bare ruthenium(0001), trimethoxy(propyl)silane adsorbed, supercell area of 1.01 nm² by r2SCAN+rVV10 → minimum O(molecule)–Ru(surface) distance 2.26 Å, total Bader charge of the adsorbed molecule -0.05 e